Simulation summary

hexagonal HfSiC2 [P63mc, #186]
functional: GGA-PBEsol
mh* (harmonic average over directions): 0.383 m_e

CdTe, +1.2% axial strain in the [110] direction
functional: GLLB-SC
mh* (harmonic average over directions): 0.203 m_e
experiment: unstrained CdTe (zincblende, F-43m): hole mass 0.66 m_e

Al4PAs3 [Cm]
functional: rSCAN
mh* (harmonic average over directions): 0.289 m_e

ordered In0.5Ga0.5S0.5Se0.5, two-dimensional (2D) nanosheet, under an in-plane biaxial strain of -0.5%
functional: GGA-PBEsol
mh* (harmonic average over directions): 3.008 m_e
strain energy: 0.586 meV per atom
average in-plane stress σ2D (+ tensile, − compressive): -0.443 N/m

HfSn2S3Se3, two-dimensional (2D) nanosheet
functional: GGA-PBE
mh* (harmonic average over directions): 0.228 m_e

rhombohedral Ga3ScO6 [R3, #146]
functional: rSCAN
mh* (harmonic average over directions): 1.886 m_e

orthorhombic SiSe2 [Ibam, #72], -3.6% axial strain in the [001] direction
functional: r2SCAN+D3(BJ)
mh* (harmonic average over directions): 1.342 m_e
strain energy: 10.72 meV per atom
uniaxial normal stress (compression negative): -3.301 GPa

double perovskite MgBa2TeO6
functional: r²SCAN
remark: doubtful
mh* (harmonic average over directions): 1.288 m_e